Calculated properties

## Si₃Ge in the P-4m2 structure with 0.694% substitution of Si by N (2.5×10²⁰ cm⁻³), ordered alloy, neutral-dopant supercell, site adjacent to 4 Si atoms, cell held at the pristine r2SCAN lattice, mirror-only site symmetry, spin-orbit coupling omitted
r2SCAN results
remark: not checked against measurements
atom-projected weight of N at the conduction band edge E_C: 0.0 %
spin splitting at the bottom of the conduction band (E_minority − E_majority): 0.004 eV